DFT results

orthorhombic Rb2PbTe2 (rubidium lead telluride) (Ibam, #72), +1.5% biaxial strain in the (001) plane, other dimensions held / PET-OMat-S (machine-learned potential) / energy relative to the unstrained cell: 2.013 meV/atom / mean in-plane stress, positive in tension: 0.424 GPa
As5P, 2D form, +0.75% biaxial strain in its plane / DFT (PBEsol) / mean electron mass: 0.30 electron masses
hexagonal MgAl2N (magnesium aluminum nitride) (P63/mmc, #194) / SevenNet-0 (machine-learned potential) (remark: doubtful: it relaxed to a cell whose proportions differ from the given one's by over 8%; without LO-TO splitting) / top optical phonon: 312 cm⁻¹
triclinic SrSbVO5 (P-1, #2), -1% biaxial strain in the (100) plane / hybrid DFT (HSE06) / lattice constant a: 5.890 Å / lattice constant b: 7.019 Å / lattice constant c: 7.243 Å / density: 4.419 g/cm³ / mean distance to the nearest neighbour: 1.874 Å / shortest distance from V to its first shell of neighbours: 1.656 Å
K2PdH6 (Fm-3m) / PET-MAD-S 1.6 (machine-learned potential) / lowest optical phonon at the zone centre (negative if imaginary): 131.1 cm⁻¹
tetragonal WPt4Ag3 intermetallic (I4/mmm, #139) / hybrid DFT (HSE06) / volume: 16.0 Å³ per atom
tetragonal EuAg2Si2 (europium silver silicide) (I4/mmm, #139) / DFT (PBEsol) / net moment: 1.35 μB per atom
tetragonal MoRh4 intermetallic (I4/mmm, #139) / DFT (PBEsol) / volume: 13.8 Å³ per atom